Mn at the Σ7(321)[-111] symmetric tilt GB in fcc Rh, number of solute atoms per unit GB area = 1.23 nm⁻² by RPBE (remark: the same calculation in r2SCAN missed its lab check) → min. E_seg, E(most stable segregation site) − E(most stable site in bulk Rh) -0.04 eV